Calculated properties

Compound  Case  Method  Remark  Result
substitutional chlorine impurity (Cl_O) in amorphous InGaZnO4  charge -1, as a chloride ion, with two electrons trapped near it, with Cl bonded to Zn at 2.23 Å, In at 2.71 Å, In at 2.76 Å  r2SCAN  a learned potential made the glass  highest defect-mode frequency in the harmonic, fixed-host approximation 297 1/cm; Bader charge of that Cl -0.65 e
F_O defect in a-In-Ga-O (In/Ga = 1/5)  charge +1, as a fluoride ion, with F bonded to Ga at 1.98 Å, In at 2.18 Å  r2SCAN  a learned potential made the glass  highest defect-mode frequency in the harmonic, fixed-host approximation 415 1/cm; Bader charge of that F -0.80 e
interstitial O in amorphous Ga2O3  charge -2, as an oxide ion, with O bonded to Ga at 1.81 Å, Ga at 1.91 Å, Ga at 2.06 Å, Ga at 2.32 Å  r2SCAN  a learned potential made the glass  highest defect-mode frequency in the harmonic, fixed-host approximation 728 1/cm; Bader charge of that O -1.33 e
one added water molecule (whole or as two hydroxyls) in amorphous Ga-Zn oxide (Ga:Zn = 1:5)  charge 0, as two hydroxyls, with O bonded to Zn at 2.02 Å, Zn at 2.03 Å, Zn at 2.22 Å, and O bonded to Zn at 1.99 Å, Zn at 2.03 Å, Zn at 2.08 Å  r2SCAN  a learned potential made the glass  highest defect-mode frequency in the harmonic, fixed-host approximation 3194 1/cm; average partial charge of that oxygen from Bader analysis -1.29 e
interstitial oxygen in amorphous gallium zinc oxide (Ga:Zn = 5:1)  charge -2, as an oxide ion, with O bonded to Ga at 1.83 Å, Ga at 1.88 Å, Zn at 1.93 Å  r2SCAN  a learned potential made the glass  highest defect-mode frequency in the harmonic, fixed-host approximation 697 1/cm; Bader charge of that O -1.31 e
N on O's site in amorphous In-Ga oxide (In:Ga = 2:1)  charge -1, as a nitride ion, with N bonded to Ga at 1.92 Å, In at 2.10 Å, In at 2.15 Å, In at 2.44 Å  r2SCAN  a learned potential made the glass  highest defect-mode frequency in the harmonic, fixed-host approximation 631 1/cm; Bader charge of that N -1.54 e
one extra H2O molecule (intact or dissociated into two OH groups) in amorphous In-Ga-Zn-O (In:Ga:Zn = 2:1:2)  charge 0, as two hydroxyls, with O bonded to Zn at 2.09 Å, In at 2.25 Å, In at 2.29 Å, and O bonded to Zn at 1.95 Å, In at 2.30 Å  r2SCAN  a learned potential made the glass  highest defect-mode frequency in the harmonic, fixed-host approximation 3438 1/cm; average partial charge of that oxygen from Bader analysis -1.29 e
F interstitial in 1:2:1 (In:Ga:Zn) amorphous In-Ga-Zn oxide  charge -1, as a fluoride ion, with F bonded to Ga at 2.10 Å, In at 2.23 Å, In at 2.26 Å  r2SCAN  a learned potential made the glass  highest defect-mode frequency in the harmonic, fixed-host approximation 406 1/cm; Bader charge of that F -0.81 e